1. zinc-blende GaAs, defect pair of Se on the As site and an interstitial H atom (Se_{As}–H_{i}), charge +1, spin 1/2, about C3v symmetry, nucleus: Ga with 4 As at 2.44 to 2.45 Å, 5.86 Å from the atom with the most spin, mean of 3 alike: r2SCAN on HSE06 geometries (remark: this charge is never the stable one) Voronoi atomic spin population ρ 0.008 electrons
2. C [Fd-3m, cubic], defect pair of substitutional B and substitutional S (B_{C}–S_{C}), charge 0, spin 1/2, about Cs symmetry, nucleus: S with 3 C at 1.70 to 1.76 Å and 1 B at 1.72 Å, part of the defect and with the most spin: PBEsol on HSE06 geometries Voronoi atomic spin population ρ 0.296 electrons
3. diamond cubic Si [Fd-3m], N on Si's site next to Se on Si's site, charge 0, spin 1/2, about C3v symmetry, nucleus: Si with 3 Si at 2.33 to 2.35 Å and 1 Se at 2.42 Å, with the most spin, mean of 3 alike: DD-PBE0 on HSE06 geometries (remark: the cell is far too small for this state; sensitive to the k-mesh) Voronoi atomic spin population ρ 0.058 electrons
4. corundum (Al2O3), defect pair of Cl on the O site and Zr on the Al site (Cl_{O}–Zr_{Al}), charge +1, spin 1/2, about C1 symmetry, nucleus: Zr with 5 O at 2.01 to 2.27 Å and 1 Cl at 2.39 Å, part of the defect and with the most spin: HSE06 Voronoi atomic spin population ρ 0.682 electrons, s contribution to the site's PAW-sphere spin magnetisation 0.057 electrons, p-orbital spin population in the atom's PAW sphere -0.002 electrons, integrated d spin density inside the atomic PAW sphere 0.536 electrons, f-orbital spin population in the atom's PAW sphere 0.001 electrons
5. wurtzite AlN [P6_3mc, hexagonal], Zr on the Al site (Zr_{Al}), charge 0, spin 1/2, about Cs symmetry, nucleus: Al with 4 N at 1.85 to 1.90 Å, 3.2 Å from the atom with the most spin, mean of 2 alike: r2SCAN on HSE06 geometries Voronoi atomic spin population ρ 0.007 electrons
6. 4H-SiC [P6_3mc, hexagonal], defect pair of Ga on the Si site and a native C interstitial (Ga_{Si}–C_{i}), 4H polytype, charge 0, spin 1/2, on the quasi-cubic site of Si, about Cs symmetry, nucleus: Si with 4 C at 1.86 to 1.90 Å, 3.27 Å from the atom with the most spin, mean of 2 alike: HSE06 Voronoi atomic spin population ρ 0.006 electrons, s contribution to the site's PAW-sphere spin magnetisation 0.001 electrons, integrated d spin density inside the atomic PAW sphere 0.001 electrons
7. zinc-blende GaP [F-43m, cubic], defect pair of N on the P site and an interstitial H atom (N_{P}–H_{i}), charge 0, spin 1/2, about C3v symmetry, nucleus: Ga with 1 H at 2.12 Å and 3 P at 2.33 Å, with the most spin: r2SCAN on HSE06 geometries Voronoi atomic spin population ρ 0.306 electrons
8. monoclinic HfO2, defect pair of Mg on the Hf site and Ta on the Hf site (Mg_{Hf}–Ta_{Hf}), charge 0, spin 1/2, about C1 symmetry, nucleus: Hf with 7 O at 2.04 to 2.23 Å, 2.23 Å from the atom with the most spin: r2SCAN on HSE06 geometries (remark: this charge is never the stable one) Voronoi atomic spin population ρ -0.012 electrons
9. bixbyite Y2O3, Al on the Y site (Al_{Y}), charge +2, spin 1, on the Y site with 6 O at a mean 2.28 Å, about C2 symmetry, nucleus: O with 4 Y at 2.22 to 2.38 Å, 2.74 Å from the atom with the most spin, mean of 2 alike: r2SCAN on HSE06 geometries Voronoi atomic spin population ρ 0.104 electrons
10. ordered Hf0.5Zr0.5O2 [Pc, monoclinic], defect pair of Ga on the Hf site and an interstitial H atom (Ga_{Hf}–H_{i}), polar orthorhombic phase, Hf and Zr in alternate (001) planes, charge +1, spin 1/2, about C1 symmetry, nucleus: Hf with 7 O at 2.09 to 2.29 Å, 3.49 Å from the atom with the most spin: HSE06 (remark: a lower, rearranged state exists) Voronoi atomic spin population ρ -0.004 electrons, integrated d spin density inside the atomic PAW sphere -0.004 electrons
11. hafnon (HfSiO4), defect pair of a Si antisite on the Hf site and Y on the Hf site (Si_{Hf}–Y_{Hf}), charge 0, spin 1/2, about Cs symmetry, nucleus: Y with 8 O at 2.20 to 2.50 Å, part of the defect, 2.5 Å from the atom with the most spin: PBEsol on HSE06 geometries (remark: a lower, rearranged state exists) Voronoi atomic spin population ρ -0.004 electrons
12. ZB InP, defect pair of O on the P site and a missing In atom (O_{P}–v_{In}), charge -1, spin 1/2, about Cs symmetry, nucleus: In with 4 P at 2.55 to 2.57 Å, 2.55 Å from the atom with the most spin: r2SCAN on HSE06 geometries Voronoi atomic spin population ρ -0.001 electrons